DFT results

TaRe in Pm-3m, on the lattice of TaMn | vdW-DF3-opt2 | DOS within ~0.2 eV of E$_F$ 0.224 states/eV per atom | Fermi-surface average of v$_F$ 10.07 10⁵ m/s
CMo$_2$V in P6$_3$/mmc, no. 194 | r²SCAN | DOS within ~0.2 eV of E$_F$ 0.573 states/eV per atom | spin polarization ratio near the Fermi energy 20.60 % | largest on-site spin moment 1.203 Bohr magnetons